Within r²SCAN+rVV10, a Br atom (bonded to Al; one of 3 alike) of gaseous aluminium tribromide (AlBr3) (isolated molecular species) is found to have a Br–Al bond length of 2.22 Å.
Within r²SCAN+rVV10, a Br atom (bonded to Al of the surface) of reacted SiBr4 (split into Br3HOSi (with OH from the slab, with no bond to the surface) and Br (on Al)) on non-crystalline Al2O3 carrying 7.2 OH per nm² of surface (at a coverage of 0.90/nm²) (remark: one small patch, and a learned potential made the glass; the surface is metastable, as it has a lower form; other products may be lower) is found to have a Br(adsorbate)-Al(surface) bond distance of 2.30 Å and a height z (z = 0 at the top heavy atom of the adsorbate-free surface) of 0.4 Å.